First-principles data

Calculations on a near-interface Si dangling bond with two Si and one O back-bonds at SiO2 on Si-strained Si0.75Ge0.25(001) (0.7 Å into the Si0.75Ge0.25 from interface 2, total charge -1, reaction: Si-H + H in a bond of the channel → bare Si + H2) with DFT-HSE06 (remark: one path at one site in one model; the bonds that change differ from those named; this method missed its lab check) yield an energy of the initial state relative to the neutral dangling bond alone, H2 in the gas and an electron at the conduction edge of Si0.75Ge0.25 of -0.04 eV and an energy of the transition state relative to the neutral dangling bond alone, H2 in the gas and an electron at the conduction edge of Si0.75Ge0.25 of 1.01 eV.